Calculated properties

At the PBE, for the best-conducting or the mean polarisation level, YAu2Si2 in I4/mmm (wavelength: 633, thickness: 10) shows a lowest plasmon energy for the electric field along the most conductive direction or averaged over directions of 14.58 eV.

At the r2SCAN, for the best-conducting or the mean polarisation level, Ca2MgTl3 in P4/mmm shows a lowest plasmon energy for the electric field along the most conductive direction or averaged over directions of 10.66 eV.

At the r2SCAN+rVV10, for the best-conducting or the mean polarisation level, zirconium tritelluride in P2_1/m shows a lowest plasmon energy for the electric field along the most conductive direction or averaged over directions of 17.29 eV.

At the r2SCAN+rVV10, for the best-conducting or the mean polarisation level, PbTa2Te4 in R-3m shows a lowest plasmon energy for the electric field along the most conductive direction or averaged over directions of 17.50 eV.

At the r2SCAN, for the best-conducting or the mean polarisation level, ordered Ba0.5Sr0.5Si2 in I-4m2 (remark: above a zero of ε1 at 0.69 eV that is too damped to count) shows a lowest plasmon energy for the electric field along the most conductive direction or averaged over directions of 12.90 eV.

At the PBEsol, for the best-conducting or the mean polarisation level, LiScPt2 in Fm-3m (wavelength: 633, thickness: 10) (remark: above a zero of ε1 at 3.15 eV that is too damped to count) shows a lowest plasmon energy for the electric field along the most conductive direction or averaged over directions of 10.42 eV.

At the r2SCAN+rVV10, for the best-conducting or the mean polarisation level, Ta2Si3Te in Cmcm (remark: above a zero of ε1 at 0.86 eV that is too damped to count) shows a lowest plasmon energy for the electric field along the most conductive direction or averaged over directions of 19.90 eV.

According to r2SCAN, for the best-conducting or the mean polarisation, Lu2CoBe2B6 in Cmmm has a lowest plasmon energy for the electric field along the most conductive direction or averaged over directions of 19.90 eV.

According to r2SCAN, for the best-conducting or the mean polarisation, PtAlSi in Pnma has a lowest plasmon energy for the electric field along the most conductive direction or averaged over directions of 19.64 eV.

According to r2SCAN, for the best-conducting or the mean polarisation, BaPt2Cd2 in I4/mmm has a lowest plasmon energy for the electric field along the most conductive direction or averaged over directions of 5.91 eV.

At the PBEsol, for the best-conducting or the mean polarisation level, AcB6 in Pm-3m (wavelength: 555, thickness: 10) shows a lowest plasmon energy for the electric field along the most conductive direction or averaged over directions of 1.87 eV.

According to r2SCAN, for the best-conducting or the mean polarisation, Li4Sr3Mg13P4 in P4/nmm has a lowest plasmon energy for the electric field along the most conductive direction or averaged over directions of 12.72 eV.

At the PBE, for the best-conducting or the mean polarisation level, NaCuAs in P6_3/mmc (wavelength: 1550, thickness: 10) shows a lowest plasmon energy for the electric field along the most conductive direction or averaged over directions of 2.22 eV.

At the r2SCAN, for the best-conducting or the mean polarisation level, Ti3SnC in Pm-3m shows a lowest plasmon energy for the electric field along the most conductive direction or averaged over directions of 9.16 eV.

According to r2SCAN+rVV10, for the best-conducting or the mean polarisation, NaAl5Ge in P4/nmm (wavelength: 633, thickness: 10) has a lowest plasmon energy for the electric field along the most conductive direction or averaged over directions of 15.17 eV.

According to PBEsol, for the best-conducting or the mean polarisation, ordered LiMgGa2.5Al0.5 in P4/mmm (wavelength: 300, thickness: 10) has a lowest plasmon energy for the electric field along the most conductive direction or averaged over directions of 13.40 eV.

According to r2SCAN+rVV10, for the best-conducting or the mean polarisation, β-tin-type indium antimonide has a lowest plasmon energy for the electric field along the most conductive direction or averaged over directions of 13.38 eV.

According to r2SCAN, for the best-conducting or the mean polarisation, Cs3AuHg in R3c (wavelength: 633, thickness: 200) has a lowest plasmon energy for the electric field along the most conductive direction or averaged over directions of 2.11 eV.

According to r2SCAN, for the best-conducting or the mean polarisation, KSrNb2O6 in Fm-3m has a lowest plasmon energy for the electric field along the most conductive direction or averaged over directions of 1.83 eV.

At the r2SCAN, for the best-conducting or the mean polarisation level, BaAlSiBi in I4/mmm (wavelength: 555, thickness: 10) (remark: above a zero of ε1 at 2.00 eV that is too damped to count) shows a lowest plasmon energy for the electric field along the most conductive direction or averaged over directions of 11.86 eV.

According to r2SCAN, for the best-conducting or the mean polarisation, IrSn2 in Fm-3m has a lowest plasmon energy for the electric field along the most conductive direction or averaged over directions of 16.45 eV.

At the r2SCAN+rVV10, for the best-conducting or the mean polarisation level, LiAg4SbO4 in P2/c shows a lowest plasmon energy for the electric field along the most conductive direction or averaged over directions of 1.78 eV.

According to r2SCAN, for the best-conducting or the mean polarisation, PdBe5 in F-43m (wavelength: 633, thickness: 10) (remark: above a zero of ε1 at 0.57 eV that is too damped to count) has a lowest plasmon energy for the electric field along the most conductive direction or averaged over directions of 19.39 eV.

At the r2SCAN, for the best-conducting or the mean polarisation level, BaCdSnAs in P4/nmm (wavelength: 1550, thickness: 10) (remark: above a zero of ε1 at 1.86 eV that is too damped to count) shows a lowest plasmon energy for the electric field along the most conductive direction or averaged over directions of 10.59 eV.